Simulation summary

rSCAN predicts that VAl in #63 has a density of states within about 0.2 eV of the Fermi level of 0.570 states/eV per atom and a mean Fermi velocity of 3.284 10⁵ m/s.

GGA-PBEsol gives HfSn2 in #63 a density of states within about 0.2 eV of the Fermi level of 0.376 states/eV per atom.

HSE predicts that Ti2ZnGe3 in #38 (-2% biaxial strain in the (100) plane) has a density of states within about 0.2 eV of the Fermi level of 0.355 states/eV per atom, an energy relative to the unstrained cell of 9.263 meV/atom and a mean in-plane stress, positive in tension of -4.927 GPa.

WC predicts that Ti2Zr4B3C in #5 has a density of states within about 0.2 eV of the Fermi level of 0.592 states/eV per atom.

r²SCAN gives Mg2NiZn3 in #166 a density of states within about 0.2 eV of the Fermi level of 0.301 states/eV per atom.

PBEsol+U gives Ca2LaO3 in #164 a density of states within about 0.2 eV of the Fermi level of 0.214 states/eV per atom.

r²SCAN+rVV10 predicts that PdAu2In4 in #166 has a density of states within about 0.2 eV of the Fermi level of 0.358 states/eV per atom.

r²SCAN predicts that CrB4 in Immm (+1.6% biaxial strain in the (001) plane, other dimensions held) has a density of states within about 0.2 eV of the Fermi level of 0.124 states/eV per atom, an energy relative to the unstrained cell of 7.622 meV/atom and a mean in-plane stress, positive in tension of 9.917 GPa.

HSE12s+SOC predicts that V4C2AsSe in #187 has a density of states within about 0.2 eV of the Fermi level of 0.448 states/eV per atom.

GGA-PBEsol predicts that Ag2ZnGeTe4 in #121 has a density of states within about 0.2 eV of the Fermi level of 0.133 states/eV per atom, a shear modulus (Hill average) of 15.52 GPa, a Young's modulus (Hill average) of 42.11 GPa, an elastic constant C11 of 60.72 GPa, an elastic constant C12 of 40.88 GPa and an elastic constant C13 of 43.23 GPa.

HSE predicts that TaNi6Cd in P4/mmm (on the lattice of TaNi6In) has a density of states within about 0.2 eV of the Fermi level of 0.478 states/eV per atom.

OFR2 gives TiPdNiSn in F-43m a density of states within about 0.2 eV of the Fermi level of 0.632 states/eV per atom and a mean Fermi velocity of 3.345 10⁵ m/s.

r²SCAN gives ScCdNi4 in F-43m a density of states within about 0.2 eV of the Fermi level of 0.633 states/eV per atom.

r²SCAN predicts that Ta3Pd in #65 has a density of states within about 0.2 eV of the Fermi level of 0.942 states/eV per atom, a mean Fermi velocity of 4.142 10⁵ m/s, a shear modulus (Hill average) of 57.68 GPa, a Young's modulus (Hill average) of 158.5 GPa, a Poisson's ratio (Hill average) of 0.374 and a longitudinal speed of sound in a polycrystal of 4.268 km/s.

GGA-PBEsol gives ZrNiP in #187 a density of states within about 0.2 eV of the Fermi level of 0.606 states/eV per atom, a mean Fermi velocity of 3.916 10⁵ m/s, a shear modulus (Hill average) of 105.7 GPa, a Young's modulus (Hill average) of 267.4 GPa, an elastic constant C11 of 367.0 GPa and an elastic constant C12 of 153.8 GPa.

r²SCAN+D3(BJ) gives MoP2 in C2/m (-1.5% biaxial strain in the (001) plane) a density of states within about 0.2 eV of the Fermi level of 0.184 states/eV per atom, an energy relative to the unstrained cell of 7.748 meV/atom and a mean in-plane stress, positive in tension of -6.040 GPa.